Formula & Case & Method & Remark & Result \\
\hline
thermal ALD of NiSi2 on Si-terminated NiSi2(111) from Ni(tmeda)Cl2, then SiH4 & doses: 10 Pa for 2 s then 100 Pa for 10 s, with 5 s purges, tmeda: tetramethylethylenediamine & a mean-field microkinetic model on rev-vdW-DF2 (worse than guessing on published processes) & this model missed its lab check; growth from the precursor alone may be false; the model has no sink for the precursor's carbon, so any that stays limits growth; some by-products' volatility is assumed; saturation is unsure, as dense layers rebuild the surface; self-limited growth, off the film's composition & net Ni loading per cycle at T = 300 °C 3.1 atoms/nm²; net Si loading per cycle at T = 300 °C 1.5 atoms/nm² \\
thermal ALD of Ni2Si on Ni-terminated δ-Ni2Si(100) (axes b < a < c) from Ni(dmap)2, then SiH3N(CH3)2 & doses: 10 Pa for 2 s then 100 Pa for 10 s, with 5 s purges, dmap: 1-dimethylamino-2-propoxide & a mean-field microkinetic model on r2SCAN+rVV10//rev-vdW-DF2 (worse than guessing on published processes) & this model missed its lab check; growth from the precursor alone may be false; the model has no sink for the precursor's carbon, so any that stays limits growth; saturation is unsure, as dense layers rebuild the surface; no growth of Ni2Si, with solid C favoured; that may be false, as this functional puts deposition too far uphill; not yet steady & net Ni loading per cycle at T = 300 °C 0.017 atoms/nm²; net Si loading per cycle at T = 300 °C 0.035 atoms/nm² \\
thermal ALD of NiSi on Ni/Si-terminated NiSi(111) from Ni(dmap)2, then Si3H8 & doses: 10 Pa for 2 s then 100 Pa for 10 s, with 5 s purges, dmap: 1-dimethylamino-2-propoxide & a mean-field microkinetic model on RPBE//rev-vdW-DF2 (worse than guessing on published processes) & this model missed its lab check; the precursor already loosens a ligand as it lands; the model has no sink for the precursor's carbon, so any that stays limits growth; saturation is unsure, as dense layers rebuild the surface; no growth of NiSi, with solid SiO2 favoured; that may be false, as this functional puts deposition too far uphill; not yet steady & net Ni loading per cycle at T = 200 °C 0.020 atoms/nm²; net Si loading per cycle at T = 200 °C 0.033 atoms/nm²; net Ni loading per cycle at T = 300 °C 0.00 atoms/nm²; net Si loading per cycle at T = 300 °C 0.0092 atoms/nm² \\